Simulation summary

formula & space group & method & result \\
\hline
SrPt6Ga4 & P-6m2 & r2SCAN & Sr 4d projected DOS at the Fermi level (states/eV per Sr atom) 0.38; Pt 5d projected DOS at the Fermi level (states/eV per Pt atom) 0.27; Ga 4s projected DOS at the Fermi level (states/eV per Ga atom) 0.068; Ga 4p projected DOS at the Fermi level (states/eV per Ga atom) 0.28 \\
C$_3$Si$_3$Ta$_4$Ti$_2$ & C2/c, No. 15 & r2SCAN & Ti 3d projected DOS at the Fermi level (states/eV per Ti atom) 0.81; Ta 5d projected DOS at the Fermi level (states/eV per Ta atom) 0.64; Si 3p projected DOS at the Fermi level (states/eV per Si atom) 0.27; C 2p projected DOS at the Fermi level (states/eV per C atom) 0.065 \\
BiTi$_2$ & I4/mmm, No. 139 & r2SCAN & Ti 3d projected DOS at the Fermi level (states/eV per Ti atom) 0.81; Bi 6s projected DOS at the Fermi level (states/eV per Bi atom) 0.018; Bi 6p projected DOS at the Fermi level (states/eV per Bi atom) 0.042 \\
BaMg$_2$Sn$_2$ & I4/mmm, No. 139 & r2SCAN & Ba 5d projected DOS at the Fermi level (states/eV per Ba atom) 0.30; Sn 5s projected DOS at the Fermi level (states/eV per Sn atom) 0.034; Sn 5p projected DOS at the Fermi level (states/eV per Sn atom) 0.25 \\
Cu$_2$Pt$_2$Y & I4/mmm, No. 139 & r2SCAN & Y 4d projected DOS at the Fermi level (states/eV per Y atom) 0.28; Pt 5d projected DOS at the Fermi level (states/eV per Pt atom) 0.18; Cu 3d projected DOS at the Fermi level (states/eV per Cu atom) 0.095 \\
MgRu$_6$V$_5$ & Immm, No. 71 & r2SCAN & V 3d projected DOS at the Fermi level (states/eV per V atom) 1.26; Ru 4d projected DOS at the Fermi level (states/eV per Ru atom) 0.41 \\
NiPtTa & Ama2, No. 40 & r2SCAN & Ta 5d projected DOS at the Fermi level (states/eV per Ta atom) 0.50; Ni 3d projected DOS at the Fermi level (states/eV per Ni atom) 0.24; Pt 5d projected DOS at the Fermi level (states/eV per Pt atom) 0.15 \\
Hf2Cu5Zn5 & Pmmm & r2SCAN & Hf 5d projected DOS at the Fermi level (states/eV per Hf atom) 0.81; Cu 3d projected DOS at the Fermi level (states/eV per Cu atom) 0.078; Zn 3d projected DOS at the Fermi level (states/eV per Zn atom) 0.008 \\
Cu$_4$HfZn$_5$ & P4/mmm, No. 123 & r2SCAN & Hf 5d projected DOS at the Fermi level (states/eV per Hf atom) 1.24; Cu 3d projected DOS at the Fermi level (states/eV per Cu atom) 0.076; Zn 3d projected DOS at the Fermi level (states/eV per Zn atom) 0.011 \\
AgIn$_7$La$_2$ & P4mm, No. 99 & r2SCAN & La 5d projected DOS at the Fermi level (states/eV per La atom) 0.46; La 4f projected DOS at the Fermi level (states/eV per La atom) 0.13; Ag 4d projected DOS at the Fermi level (states/eV per Ag atom) 0.042; In 5s projected DOS at the Fermi level (states/eV per In atom) 0.055; In 5p projected DOS at the Fermi level (states/eV per In atom) 0.15 \\
Co$_3$Fe$_2$Ti & Cmmm, No. 65 & r2SCAN & Ti 3d projected DOS at the Fermi level (states/eV per Ti atom) 0.57; Fe 3d projected DOS at the Fermi level (states/eV per Fe atom) 0.23; Co 3d projected DOS at the Fermi level (states/eV per Co atom) 0.13 \\
CaCuIn$_3$ & Pnma, No. 62 & r2SCAN & Ca 3d projected DOS at the Fermi level (states/eV per Ca atom) 0.33; Cu 3d projected DOS at the Fermi level (states/eV per Cu atom) 0.073; In 5s projected DOS at the Fermi level (states/eV per In atom) 0.063; In 5p projected DOS at the Fermi level (states/eV per In atom) 0.28 \\
Ti2Mn4Al3C3 & C2/c & r2SCAN & Ti 3d projected DOS at the Fermi level (states/eV per Ti atom) 0.56; Mn 3d projected DOS at the Fermi level (states/eV per Mn atom) 0.69; Al 3p projected DOS at the Fermi level (states/eV per Al atom) 0.12; C 2p projected DOS at the Fermi level (states/eV per C atom) 0.11 \\
Fe$_2$O$_7$Y$_2$ & Fd$\bar{3}$m, No. 227 & r²SCAN+U & Y 4d projected DOS at the Fermi level (states/eV per Y atom) 0.015; Fe 3d projected DOS at the Fermi level (states/eV per Fe atom) 0.18; O 2p projected DOS at the Fermi level (states/eV per O atom) 0.20 \\
antiperovskite Mn$_3$NRh & Pm$\bar{3}$m, No. 221 & r2SCAN & Mn 3d projected DOS at the Fermi level (states/eV per Mn atom) 0.38; Rh 4d projected DOS at the Fermi level (states/eV per Rh atom) 0.38; N 2p projected DOS at the Fermi level (states/eV per N atom) 0.064 \\
C$_3$Sc$_4$Sn$_3$W$_2$ & C2/c, No. 15 & r2SCAN & Sc 3d projected DOS at the Fermi level (states/eV per Sc atom) 0.23; W 5d projected DOS at the Fermi level (states/eV per W atom) 0.55; Sn 5s projected DOS at the Fermi level (states/eV per Sn atom) 0.019; Sn 5p projected DOS at the Fermi level (states/eV per Sn atom) 0.15; C 2p projected DOS at the Fermi level (states/eV per C atom) 0.062 \\
Y8Ge3Te4Se & R-3m & r²SCAN+rVV10 & Y 4d projected DOS at the Fermi level (states/eV per Y atom) 0.43; Ge 4s projected DOS at the Fermi level (states/eV per Ge atom) 0.002; Ge 4p projected DOS at the Fermi level (states/eV per Ge atom) 0.081; Te 5s projected DOS at the Fermi level (states/eV per Te atom) 0.002; Te 5p projected DOS at the Fermi level (states/eV per Te atom) 0.060; Se 4p projected DOS at the Fermi level (states/eV per Se atom) 0.037 \\
Ni12Pt3Cu & P4/mmm & r2SCAN & Ni 3d projected DOS at the Fermi level (states/eV per Ni atom) 1.21; Pt 5d projected DOS at the Fermi level (states/eV per Pt atom) 0.51; Cu 3d projected DOS at the Fermi level (states/eV per Cu atom) 0.26 \\
L12 AlFe$_3$ & - & r2SCAN & Fe 3d projected DOS at the Fermi level (states/eV per Fe atom) 0.37; Al 3p projected DOS at the Fermi level (states/eV per Al atom) 0.28 \\
Al$_3$OsU$_2$ & P6$_3$/mmc, No. 194 & r2SCAN & U 6d projected DOS at the Fermi level (states/eV per U atom) 0.36; U 5f projected DOS at the Fermi level (states/eV per U atom) 1.67; Os 5d projected DOS at the Fermi level (states/eV per Os atom) 0.27; Al 3p projected DOS at the Fermi level (states/eV per Al atom) 0.14 \\
Ba$_3$Ga$_4$ & Immm, No. 71 & r2SCAN & Ba 5d projected DOS at the Fermi level (states/eV per Ba atom) 0.75; Ga 4s projected DOS at the Fermi level (states/eV per Ga atom) 0.012; Ga 4p projected DOS at the Fermi level (states/eV per Ga atom) 0.77 \\
Ag$_6$YZr & Pmm2, No. 25 & r2SCAN & Y 4d projected DOS at the Fermi level (states/eV per Y atom) 0.77; Zr 4d projected DOS at the Fermi level (states/eV per Zr atom) 1.82; Ag 4d projected DOS at the Fermi level (states/eV per Ag atom) 0.051 \\
LaRh$_2$Si$_2$ & I4/mmm, No. 139 & r2SCAN & La 5d projected DOS at the Fermi level (states/eV per La atom) 0.76; La 4f projected DOS at the Fermi level (states/eV per La atom) 0.077; Rh 4d projected DOS at the Fermi level (states/eV per Rh atom) 0.43; Si 3p projected DOS at the Fermi level (states/eV per Si atom) 0.28 \\
As$_3$Ge$_2$TeY$_6$ & C2/m, No. 12 & r²SCAN+rVV10 & Te 5p projected DOS at the Fermi level (states/eV per Te atom) 0.084 \\
Cu$_2$Pt$_5$Rh$_2$ & C2/m, No. 12 & r2SCAN & Rh 4d projected DOS at the Fermi level (states/eV per Rh atom) 1.90; Pt 5d projected DOS at the Fermi level (states/eV per Pt atom) 1.05; Cu 3d projected DOS at the Fermi level (states/eV per Cu atom) 0.41 \\
Al$_3$NiPt$_4$Y$_2$ & P$\bar{4}$m2, No. 115 & r2SCAN & Y 4d projected DOS at the Fermi level (states/eV per Y atom) 0.64; Ni 3d projected DOS at the Fermi level (states/eV per Ni atom) 0.90; Pt 5d projected DOS at the Fermi level (states/eV per Pt atom) 0.20; Al 3p projected DOS at the Fermi level (states/eV per Al atom) 0.39 \\
CaNi & Cmcm, No. 63 & r2SCAN & Ca 3d projected DOS at the Fermi level (states/eV per Ca atom) 0.21; Ni 3d projected DOS at the Fermi level (states/eV per Ni atom) 0.48 \\
NSc$_4$Si$_2$ & I4/mmm, No. 139 & r2SCAN & Sc 3d projected DOS at the Fermi level (states/eV per Sc atom) 1.11; Si 3p projected DOS at the Fermi level (states/eV per Si atom) 0.13; N 2p projected DOS at the Fermi level (states/eV per N atom) 0.056 \\
AlAu$_7$ & Fm$\bar{3}$m, No. 225 & r2SCAN & Au 5d projected DOS at the Fermi level (states/eV per Au atom) 0.096; Al 3p projected DOS at the Fermi level (states/eV per Al atom) 0.48 \\
Ba$_2$NiRh$_3$Sn$_4$ & P$\bar{4}$m2, No. 115 & r2SCAN & Ba 5d projected DOS at the Fermi level (states/eV per Ba atom) 0.54; Ni 3d projected DOS at the Fermi level (states/eV per Ni atom) 0.87; Rh 4d projected DOS at the Fermi level (states/eV per Rh atom) 0.78; Sn 5s projected DOS at the Fermi level (states/eV per Sn atom) 0.062; Sn 5p projected DOS at the Fermi level (states/eV per Sn atom) 0.58 \\
ZrFe & Pm-3m & r2SCAN & Zr 4d projected DOS at the Fermi level (states/eV per Zr atom) 0.31; Fe 3d projected DOS at the Fermi level (states/eV per Fe atom) 0.44 \\
V6Cr2Ga & C2/m & r2SCAN & V 3d projected DOS at the Fermi level (states/eV per V atom) 0.84; Cr 3d projected DOS at the Fermi level (states/eV per Cr atom) 0.69; Ga 4s projected DOS at the Fermi level (states/eV per Ga atom) 0.055; Ga 4p projected DOS at the Fermi level (states/eV per Ga atom) 0.39 \\